crystal, system, method, remark, "reaction energy (from the separated reactants to the adsorbed products, with the surface annealed) [eV]"
clean Cu(100), "reaction BuSH → SBu* + H* (by S-H scission; BuSH = butanethiol), 1.01 nm² cell", rev-vdW-DF2//r2SCAN+rVV10, not checked against measurements, -1.90